Formula & Symmetry & System & Theory & Remark & Result \\
\hline
hydroxylated hexagonal La$_2$O$_3$(0001) (10.0 OH/nm²) & - & Al atom (in CH3AlCl; bonded to C and Cl, and to 2 O of the surface) of the adsorbed product of the step O-H* + AlMe2Cl → O-AlMeCl* + CH4, 0.83 nm⁻² coverage & PBEsol ΔSCF on r2SCAN+rVV10 geometries & not checked against measurements; one of several forms of this termination; the surface is metastable, as it has a lower form; the product may have lower forms; a little less sure, as it converged slowly & ΔE$_B$(Al 2p3/2) relative to gaseous Me2AlCl (reference Al bound to 2 C and Cl) -3.33 eV \\
sublimation 1/2 Al2(tBu)4(CH5N2)2(s) → AlC9H23N2(g) (CH5N2 has SMILES CN[NH-]) & - & molecular solid, P21/c, 4 f.u. per primitive cell, assumed isostructural with the gallium analogue & r2SCAN-D4//rev-vdW-DF2 & the same calculation in rev-vdW-DF2 missed its lab check on differences between like compounds & static sublimation energy without vibrational contributions 162.0 kJ/mol; sublimation enthalpy at 298 K from the static energy with a −2RT correction 157.1 kJ/mol \\
β-Ga$_2$O$_3$ & - & $\mathrm{Re_{Ga}}$ defect, q = +4, 4-fold coordinated Ga site, host Ga–O bond lengths 1.84–1.87 Å & r2SCAN & - & average Bader charge of 3 Ga atoms 3.3 Å from the defect center 1.92 e; average Bader charge of 2 O atoms 3.4 Å from the defect center -1.28 e; atoms-in-molecules (AIM) charge of one gallium atom 3.7 Å from the defect's center 1.99 e \\
elementary step Si$_2$Cl$_6$* → SiCl$_2$SiCl$_3$* + Cl* on the F-precovered (5.1 per nm²) Si-terminated IrSi(011) surface, axes b < a < c & - & A = 1.57 nm² & harmonic transition-state theory on rev-vdW-DF2 & this method missed its lab check on clean surfaces' barriers; the saddle has no imaginary mode on a rigid slab; may be too fast, as any rise to the separated fragments isn't counted & log10 of the forward rate constant in s⁻¹ at 200 °C -3.1; log10 of the forward rate constant in s⁻¹ at 300 °C -0.6; log10 of the forward rate constant in s⁻¹ at 400 °C 1.2; log10 of the probability of reaction per impinging gas molecule at 300 °C, provided the layer does not block it -13.7 \\
wurtzite-type Zn$_{0.67}$Mg$_{0.33}$O containing 4.17 at.% substitutional sulfur on an anion basis & - & fully relaxed, one Zn$_{32}$Mg$_{16}$O$_{46}$S$_2$ SQS, uniform switching through the layered hexagonal (P6_3/mmc) structure & HSE06 on r2SCAN+rVV10 geometries & not checked against measurements & polarization reversal barrier 89.9 meV per formula unit \\
Ta in place of one N atom 0.8 Å below the N-terminated ε-TaN(10-11) surface & - & Ta relaxes off the site & RPBE on rescaled rev-vdW-DF2 geometries & the same calculation in rev-vdW-DF2 missed its lab check on pure metals; reference state: metastable, as a structure with a displaced host atom lies over 1 eV lower & E$_{seg}$ (vs. equivalent site 4.8 Å deep, negative when this site is preferred) -6.87 eV \\
clean Ta(110) & - & surface Ta atom (bonded to H and 10 Ta, and to 2 Si of the adsorbate; 0.1 Å above the adsorbate-free surface's top heavy atom) beside reacted trisilylamine (split into H3NSi3 (on Ta) and 6 × H (on Ta)), 0.81 nm⁻² coverage & RPBE ΔSCF on r2SCAN+rVV10 geometries & its lab check passed, but had no case like this; other products may be lower & BE(Ta 4f7/2) relative to the Fermi edge with single-line experimental calibration 21.95 eV; Ta 4f7/2 binding energy shift relative to the substrate peak 0.38 eV \\
YF$_3$ surface with (010) orientation & - & reaction Y(HCOO)3* → Y vacancy + Y(HCOO)3(g) at a top Y atom (originally bonded to 8 F), cell area 1.66 nm² & ωB97M-V//r2SCAN+rVV10 & not checked against measurements; a state may be metastable & E$_{des}$(etch product) 6.58 eV \\
low-cristobalite SiO$_2$(101) carrying 4.9 single (Q³) SiOH groups per 100 Å² & - & reaction Al-O-H* + GaMe3 → Al-O-GaMe2* + CH4 (next cycle's ligand exchange; following O-H* + AlMe3 → O-AlMe2* + CH4 and then O-AlMe2* + H2O → O-AlMe(OH)* + CH4 and then O-AlMe(OH)* + H2O → O-Al(OH)2* + CH4; the grafted Al is bonded to one O and one OH of the surface), simulation cell of area 1.63 nm² & rev-vdW-DF2//r2SCAN+rVV10 & r2SCAN+rVV10 missed its lab check on barriers; the reference surface relaxed to a lower form; the starting fragment isn't quite the equation's & energy barrier relative to the adsorbed reactants 0.43 eV; TS energy relative to isolated reactants -0.48 eV; reverse activation energy relative to the adsorbed products 1.58 eV \\
clean Ru(0001) & - & C atom (bonded to 3 H and C; one of 4 alike) of intact adsorbed Zr(NEtMe)4, 0.63 nm⁻² coverage & r2SCAN+rVV10 & - & distance from C to its nearest bonded H neighbour 1.09 angstrom; distance from C to its farthest bonded H neighbor 1.10 angstrom; bond distance R(C–C) 1.51 angstrom; z − z(top heavy atom of the adsorbate-free surface) 3.2 angstrom \\
Y adatom on free-standing 1H-MoTe$_2$ monolayer with a Mo monovacancy & - & adsorption site, 62-atom periodic sheet & r2SCAN+rVV10 & - & highest occupied eigenvalue aligned to the electrostatic vacuum potential on the atom's side -4.14 eV; bottom empty electronic level, measured from the vacuum level on the side where the atom sits -3.68 eV \\
protonolysis reaction Sn(CH$_3$)$_3$(NH$_2$)(g) + NH$_3$(g) → Sn(CH$_3$)$_2$(NH$_2$)$_2$(g) + CH$_4$(g) & - & - & CCSD(T)//ωB97X-D3(BJ) & the same calculation in ωB97M-V missed its lab check on activation energies; its basis overbinds saddles with such heavy atoms, so the barrier is probably too low & enthalpic barrier at 298 K from infinitely separated reactants along the singlet reaction path 162.0 kJ/mol \\
dissociative electron attachment to gas-phase Mn(SiH$_3$)(CO)$_4$ producing Mn(SiH$_3$)(CO)$_3$⁻ and CO & - & - & B2GP-PLYP-D3(BJ)//ωB97X-D3(BJ) & not checked against measurements; the double hybrid and the other functionals disagree; a ground state's spin is unsure & thermodynamic threshold (T = 0 K) 0.98 eV \\
B-Ta$_2$O$_5$ & C2/c & $\mathrm{Fe_{Ta}}$ defect & HSE06 & - & r$_{min}$(Fe–O), charge state q = +1 1.65 angstrom; displacement of Fe from the lattice site in charge state +1 0.23 angstrom; r$_{min}$(Fe–O), charge state q = -1 1.93 angstrom; displacement of Fe from the lattice site in charge state -1 0.15 angstrom; r$_{min}$(Fe–O), charge state q = -2 1.86 angstrom; displacement of Fe from the lattice site in charge state -2 0.01 angstrom \\
MoO$_2$Cl adsorbed on a silicon-terminated Mo$_3$Si(110) slab precovered with 11.8 oxygen atoms per nm² & - & A = 1.35 nm² & RPBE//rev-vdW-DF2 & the same calculation in rev-vdW-DF2 missed its lab check on clean surfaces; the surface itself rearranges; the layer rearranges into a higher form than its reference, and a lower one may exist; the layer has a lower arrangement that the search missed & adsorption energy (negative values indicate binding) -1.91 eV \\
amorphous oxide with a metal composition of In:Ga:Zn = 10:1:1 & - & O atom (neighbours Zn at 1.94 Å (which has 5 O), In at 2.17 Å (6 O), In at 2.18 Å (6 O), In at 2.38 Å (6 O)), sample 5, generated by quenching, no defect introduced, smeared by 1 eV, energy axis anchored to the peak position measured for ZnO & r2SCAN with a full core hole & such values missed their lab check; a learned potential made the glass & onset energy of the oxygen K-edge NEXAFS spectrum at the 0.25 Mb level 531.63 eV; center of mass of the O K-edge XAS spectrum between 528 and 548 eV 538.10 eV; O K-edge XANES peak energy (peak 1 of 3) 533.3 eV; position of the 2nd of 3 oxygen K-edge absorption peaks 535.9 eV; position of the 3rd of 3 oxygen K-edge X-ray absorption peaks 538.5 eV \\
chlorinated monoclinic HfO2(-111), with 9.2 Cl per nm² & - & reaction Hf(tfac)3* + Cl* → Hf vacancy + HfCl(tfac)3(g) (tfac = trifluoroacetylacetonate) at a top Hf atom (originally bonded to 4 O and 3 Cl), 1.31 nm² cell & HSE06-D3(BJ)//r2SCAN+rVV10 & not checked against measurements; crowded by its periodic images; includes the strain of a crowded layer; may include a rearrangement of the surface & E$_{des}$(etch product) 2.14 eV \\
MgZnO$_2$(Pmc21):Si_Mg 6.25%, 1.3×10²¹ cm⁻³ & - & ordered-alloy model without spin-orbit coupling, periodic arrangement of neutral dopant atoms, undoped bulk r2SCAN cell dimensions & HSE06 on r2SCAN geometries & this method missed its lab check & calculated bandgap shift of the undoped host with the same number of added electrons and a uniform compensating background -0.300 eV; increase in the optical gap ΔE$_g$,opt (undoped host, equal electron density in jellium) 1.419 eV; optical effective mass of the undoped host with the same number of electrons added in a jellium background 0.548 m_0; unscreened free-carrier plasma energy of the undoped crystal with as many electrons and a uniform neutralising background 2.58 eV \\
Si-O bond cleavage in Si(OH)$_3$-OH by NH$_3$ in aqueous solution & - & 3 additional explicit water molecules, 1 M etchant, associative mechanism & ωB97M-V/SMD//B3LYP-D4 & this method missed its lab check & product complex (PC) electronic energy relative to infinitely separated reactants 12.1 kJ/mol \\
rearranged bare C54-TiSi$_2$(001) carrying 15.3 adsorbed O per nm² & - & cell area 1.57 nm² & r2SCAN+rVV10 & a rebuilt layer, which a real surface needn't reach; from a provisional projection & mean ICOHP of the intact Ti–Si back bonds before modification, for surface Ti bonded to 1 O of the added atoms -1.57 eV; average Ti-Si back-bond ICOHP after surface modification (unbroken bonds, surface Ti with 1 added O) -1.39 eV \\
amorphous Ga-Zn oxide (Ga:Zn = 1:1) & - & O atom (bonded to 1 Ga and 3 Zn at 1.84 to 2.15 Å), defect-free, quenched sample 3 & r2SCAN & such values missed their lab check; a learned potential made the glass & ¹⁷O quadrupole coupling constant (C_Q) -3.06 MHz; η$_Q$ 0.11 \\
bare NiO(100) & - & reaction Ni* + B(CH3)3(g) → [1 B in Ni's place, with 1 CH3 adsorbed]* + Ni(CH3)2(g) at a top Ni atom (originally bonded to 5 O), 1.38 nm² cell & rev-vdW-DF2//r2SCAN+rVV10 & not checked against measurements; another spin state is close in energy & calculated reaction energy of the conversion reaction 1.03 eV \\
bare Si(100), with buckled dimers (p(2×2)) & - & one impact of a neutral 50 eV Xe atom, incident along the normal, aimed at a point 0.1 Å from the highest Si atom, on a line that passes 0.10 Å from Si at the top and 1.82 Å from Si 1.4 Å below the top, slab at 0 K, at the moment of the greatest force on the projectile & PBEsol on r2SCAN geometries & not checked against measurements; one trajectory, not a mean & potential energy V (zero for the slab at rest with the projectile far away) 7.83 eV \\
reaction 22 TiSi(s) + Ti(N(CH3)2)4(g) → 11 TiSi2(s) + 8 TiC(s) + 4 TiN(s) + 12 H2(g) & - & - & RPBE//rev-vdW-DF2 & this method missed its lab check, putting depositions too far uphill & ΔE$_{rxn}$ (electronic) -3.68 eV; ΔG$_{rxn}$ (200 °C, each gas at 1 bar) -12.32 eV; ΔG$_{rxn}$ (300 °C, each gas at 1 bar) -13.54 eV; ΔG$_{rxn}$ (400 °C, each gas at 1 bar) -14.78 eV \\